Relaxed structures from a DFT study of these cases:
- MoCl5 adsorbed on hydroxylated wurtzite ZnO(0001), with 5.6 bridging OH per nm²
- the reaction MoCl5 → MoCl3* + Cl* + Cl* (in which further bonds part too) on hydroxylated wurtzite ZnO(0001), with 5.6 bridging OH per nm²
- the reaction O-H* + MoCl5 → O-MoCl4* + HCl on hydroxylated wurtzite ZnO(0001), with 5.6 bridging OH per nm²

They can include metastable forms and reference structures, such as a clean host or a free molecule. Learned potentials proposed many of the starting structures, and made any amorphous part.

A slab (Cl5H12MoO54Zn48, net moment 1 μB), relaxed in r2SCAN+rVV10 with the first 54 atoms held:
120
Lattice="11.174 0 0 -5.587 9.677 0 0 0 30" pbc="T T F"
H 0.863 1.576 6
H 6.45 1.576 6
H 0.863 4.802 6
H 6.45 4.802 6
H 0.863 8.027 6
H 6.45 8.027 6
O 0.86 1.577 6.964
O 6.447 1.577 6.964
O 3.672 3.197 6.997
O 9.259 3.197 6.997
O 0.86 4.803 6.964
O 6.447 4.803 6.964
O -1.915 6.423 6.997
O 3.672 6.423 6.997
O 0.86 8.028 6.964
O 6.447 8.029 6.964
O -1.915 9.648 6.997
O 3.672 9.648 6.997
Zn 4.475 1.585 7.592
Zn 10.062 1.585 7.592
Zn 1.898 3.19 7.626
Zn 7.486 3.19 7.626
Zn -1.112 4.81 7.592
Zn 4.475 4.81 7.592
Zn -3.688 6.416 7.626
Zn 1.898 6.416 7.626
Zn -1.112 8.036 7.592
Zn 4.475 8.036 7.592
Zn -3.688 9.642 7.626
Zn 1.898 9.642 7.626
O 4.606 1.587 9.586
O 10.193 1.587 9.586
O 1.752 3.179 9.559
O 7.339 3.179 9.559
O -0.981 4.812 9.586
O 4.606 4.812 9.586
O 1.752 6.405 9.559
O 7.339 6.405 9.559
O -0.981 8.038 9.586
O 4.606 8.038 9.586
O -3.836 9.63 9.559
O 1.752 9.63 9.559
Zn 3.638 3.2 10.166
Zn 9.225 3.2 10.166
Zn -1.949 6.425 10.166
Zn 3.638 6.425 10.166
Zn -1.949 9.651 10.166
Zn 3.638 9.651 10.166
Zn 0.864 1.565 10.272
Zn 6.451 1.565 10.272
Zn 0.864 4.791 10.272
Zn 6.451 4.79 10.272
Zn 0.864 8.016 10.272
Zn 6.451 8.016 10.272
O 3.619 3.177 12.109
O -1.951 9.626 12.147
O 0.886 1.586 12.227
O 6.422 1.556 12.191
O 9.267 3.185 12.168
O 6.459 4.749 12.185
O 0.848 4.823 12.23
O -1.947 6.448 12.172
O 3.609 6.458 12.156
O 0.833 8.045 12.204
O 6.425 7.99 12.218
O 3.674 9.652 12.177
Zn 4.548 4.796 12.687
Zn 4.543 1.584 12.813
Zn 10.193 1.578 12.842
Zn 7.397 3.133 12.808
Zn -1.036 4.832 12.816
Zn 7.369 6.366 12.812
Zn -3.789 9.61 12.806
Zn 1.794 9.643 12.836
Zn 1.823 3.218 12.865
Zn 1.763 6.458 12.87
Zn 4.566 8.03 12.861
Zn -1.012 8.057 12.884
O 4.545 4.811 14.597
O 7.431 0.002 14.749
O 4.481 1.601 14.739
O 7.444 3.069 14.743
O 1.81 3.291 14.819
O -1.074 4.877 14.825
O 7.291 6.227 14.759
O 1.707 6.535 14.833
O -3.851 9.538 14.757
O -0.872 1.58 14.87
O 4.61 8 14.904
O -1.012 8.081 14.881
Zn 9.266 3.19 15.347
Zn 6.355 4.62 15.34
Zn 3.617 6.34 15.282
Zn 1.029 1.589 15.377
Zn 0.831 4.872 15.383
Zn -2.027 6.483 15.43
Zn 3.666 9.662 15.369
Zn 3.591 0.024 15.462
Zn 6.306 1.632 15.533
Zn 6.503 7.899 15.452
Zn 3.705 3.271 15.644
Zn 0.835 8.224 15.649
O 5.548 3.353 16.656
O 3.209 5.073 16.931
O 6.156 0.262 16.96
Cl 2.553 1.483 17.236
H 7.644 0.236 17.341
Cl -3.082 7.541 17.269
O 8.677 0.326 17.351
O 9.013 2.984 17.37
O 1.474 7.506 17.548
H 8.978 2.026 17.597
H 5.551 3.499 17.606
H 5.566 0.341 17.717
Cl 0.365 4.72 17.706
H -1.468 3.398 17.907
H 3.448 9.283 17.91
Mo 2.404 6.156 18.102
Cl 4.456 7.411 18.286
Cl 2.369 5.624 20.331

A slab (H12O54Zn48), relaxed in r2SCAN+rVV10 with the first 54 atoms held:
114
Lattice="11.174 0 0 -5.587 9.677 0 0 0 30" pbc="T T F"
H 0.863 1.576 6
H 6.45 1.576 6
H 0.863 4.802 6
H 6.45 4.802 6
H 0.863 8.027 6
H 6.45 8.027 6
O 0.86 1.577 6.964
O 6.447 1.577 6.964
O 3.672 3.197 6.997
O 9.259 3.197 6.997
O 0.86 4.803 6.964
O 6.447 4.803 6.964
O -1.915 6.423 6.997
O 3.672 6.423 6.997
O 0.86 8.028 6.964
O 6.447 8.029 6.964
O -1.915 9.648 6.997
O 3.672 9.648 6.997
Zn 4.475 1.585 7.592
Zn 10.062 1.585 7.592
Zn 1.898 3.19 7.626
Zn 7.486 3.19 7.626
Zn -1.112 4.81 7.592
Zn 4.475 4.81 7.592
Zn -3.688 6.416 7.626
Zn 1.898 6.416 7.626
Zn -1.112 8.036 7.592
Zn 4.475 8.036 7.592
Zn -3.688 9.642 7.626
Zn 1.898 9.642 7.626
O 4.606 1.587 9.586
O 10.193 1.587 9.586
O 1.752 3.179 9.559
O 7.339 3.179 9.559
O -0.981 4.812 9.586
O 4.606 4.812 9.586
O 1.752 6.405 9.559
O 7.339 6.405 9.559
O -0.981 8.038 9.586
O 4.606 8.038 9.586
O -3.836 9.63 9.559
O 1.752 9.63 9.559
Zn 3.638 3.2 10.166
Zn 9.225 3.2 10.166
Zn -1.949 6.425 10.166
Zn 3.638 6.425 10.166
Zn -1.949 9.651 10.166
Zn 3.638 9.651 10.166
Zn 0.864 1.565 10.272
Zn 6.451 1.565 10.272
Zn 0.864 4.791 10.272
Zn 6.451 4.79 10.272
Zn 0.864 8.016 10.272
Zn 6.451 8.016 10.272
O 9.228 0.003 12.138
O 9.166 3.191 12.127
O -2.022 6.415 12.139
O 3.617 6.423 12.113
O -1.928 9.638 12.128
O 6.457 1.511 12.225
O 0.857 1.599 12.245
O 3.575 3.201 12.161
O 0.874 4.763 12.23
O 6.476 4.823 12.221
O 0.854 8.036 12.217
O 6.487 8.033 12.211
Zn 4.554 1.596 12.733
Zn -1.05 4.809 12.697
Zn 4.574 4.811 12.714
Zn 4.579 8.045 12.688
Zn 10.132 1.622 12.812
Zn 7.332 3.164 12.843
Zn 1.78 6.415 12.813
Zn -1.045 7.992 12.774
Zn -3.762 9.655 12.833
Zn 1.844 9.59 12.928
Zn 1.775 3.173 13.007
Zn 7.356 6.436 13.001
O -1.036 4.782 14.624
O 4.612 4.856 14.644
O 4.582 8.007 14.605
O 4.549 1.652 14.692
O -1.083 7.911 14.717
O 1.967 0.033 14.777
O 10.083 1.758 14.769
O 7.214 3.051 14.806
O 1.795 6.435 14.769
O 1.946 9.513 14.923
O 7.276 6.508 15
O 1.756 3.184 15.098
Zn 3.669 6.451 15.188
Zn 6.383 1.372 15.336
Zn 9.088 3.302 15.337
Zn -1.782 9.624 15.304
Zn 3.744 3.278 15.397
Zn 0.754 4.895 15.375
Zn 0.742 1.423 15.54
Zn -1.944 6.285 15.546
Zn 6.372 8.227 15.469
Zn 3.87 9.649 15.469
Zn 6.424 4.724 15.579
Zn 0.721 7.955 15.552
O 5.502 9.616 16.592
O 8.327 4.645 16.701
O -0.073 6.305 16.709
O -0.166 9.67 16.65
O 4.969 3.916 16.972
H 4.387 5.373 17.334
O 3.936 6.278 17.257
H 5.352 0.015 17.609
H 4.532 6.957 17.597
H 5.216 3.354 17.712
H 8.419 4.555 17.654
H -0.009 6.236 17.665

A slab (Cl4H11MoO54Zn48, net moment 1 μB), relaxed in r2SCAN+rVV10 with the first 54 atoms held:
118
Lattice="11.174 0 0 -5.587 9.677 0 0 0 30" pbc="T T F"
H 0.863 1.576 6
H 6.45 1.576 6
H 0.863 4.802 6
H 6.45 4.802 6
H 0.863 8.027 6
H 6.45 8.027 6
O 0.86 1.577 6.964
O 6.447 1.577 6.964
O 3.672 3.197 6.997
O 9.259 3.197 6.997
O 0.86 4.803 6.964
O 6.447 4.803 6.964
O -1.915 6.423 6.997
O 3.672 6.423 6.997
O 0.86 8.028 6.964
O 6.447 8.029 6.964
O -1.915 9.648 6.997
O 3.672 9.648 6.997
Zn 4.475 1.585 7.592
Zn 10.062 1.585 7.592
Zn 1.898 3.19 7.626
Zn 7.486 3.19 7.626
Zn -1.112 4.81 7.592
Zn 4.475 4.81 7.592
Zn -3.688 6.416 7.626
Zn 1.898 6.416 7.626
Zn -1.112 8.036 7.592
Zn 4.475 8.036 7.592
Zn -3.688 9.642 7.626
Zn 1.898 9.642 7.626
O 4.606 1.587 9.586
O 10.193 1.587 9.586
O 1.752 3.179 9.559
O 7.339 3.179 9.559
O -0.981 4.812 9.586
O 4.606 4.812 9.586
O 1.752 6.405 9.559
O 7.339 6.405 9.559
O -0.981 8.038 9.586
O 4.606 8.038 9.586
O -3.836 9.63 9.559
O 1.752 9.63 9.559
Zn 3.638 3.2 10.166
Zn 9.225 3.2 10.166
Zn -1.949 6.425 10.166
Zn 3.638 6.425 10.166
Zn -1.949 9.651 10.166
Zn 3.638 9.651 10.166
Zn 0.864 1.565 10.272
Zn 6.451 1.565 10.272
Zn 0.864 4.791 10.272
Zn 6.451 4.79 10.272
Zn 0.864 8.016 10.272
Zn 6.451 8.016 10.272
O 3.61 3.206 12.133
O 9.185 3.18 12.14
O -1.967 6.385 12.113
O 3.645 6.444 12.13
O -1.996 9.599 12.139
O 9.183 0.008 12.176
O 6.417 1.549 12.198
O 0.908 4.833 12.225
O 6.471 4.788 12.191
O 0.845 8.024 12.221
O 6.475 8.017 12.22
O 0.87 1.591 12.28
Zn 4.524 1.559 12.711
Zn -1.014 4.794 12.717
Zn 4.59 4.815 12.739
Zn 4.578 8.06 12.72
Zn 10.136 1.618 12.808
Zn -1.053 7.982 12.788
Zn 1.814 3.232 12.908
Zn 7.331 3.163 12.881
Zn 7.399 6.375 12.895
Zn 1.833 6.462 12.893
Zn -3.796 9.615 12.919
Zn 1.732 9.638 12.906
O 4.396 1.522 14.632
O -0.92 4.692 14.639
O 4.625 4.83 14.657
O -1.126 7.876 14.721
O 4.611 8.167 14.675
O 10.144 1.662 14.844
O 7.266 3.04 14.805
O 7.428 6.344 14.826
O 1.837 3.3 14.949
O 1.946 6.544 14.868
O -3.842 9.606 14.946
O 1.699 9.622 14.893
Zn 9.164 0.019 15.174
Zn 0.871 1.634 15.322
Zn 3.786 3.231 15.339
Zn 3.834 6.464 15.346
Zn 9.107 3.284 15.361
Zn 0.854 4.984 15.377
Zn 6.407 7.866 15.441
Zn -1.902 9.542 15.375
Zn -1.886 6.2 15.539
Zn 6.176 1.539 15.559
Zn 0.662 8.011 15.601
Zn 6.427 4.742 15.724
O 5.305 3.143 16.715
O 8.398 4.648 16.724
O -0.022 6.314 16.707
O 5.368 6.475 16.677
O -0.316 9.6 16.704
O 4.062 9.597 17.298
H 5.28 6.612 17.628
Cl 0.652 2.115 17.718
H 5.163 3.101 17.665
H -2.633 4.569 17.671
H 0.02 6.227 17.664
H -0.447 9.612 17.656
Cl -3.891 8.768 18.038
Mo 10.786 0.066 18.529
Cl 4.733 7.839 19.769
Cl 10 1.346 20.248
